Simulation summary

HSE06 gives Si on Hf's site in monoclinic HfO2 (P21/c) a spin magnetic moment in the +1 charge state of 1 μ_B, a spin magnetic moment in the 0 charge state of 0 μ_B and a spin magnetic moment in the -1 charge state of 1 μ_B.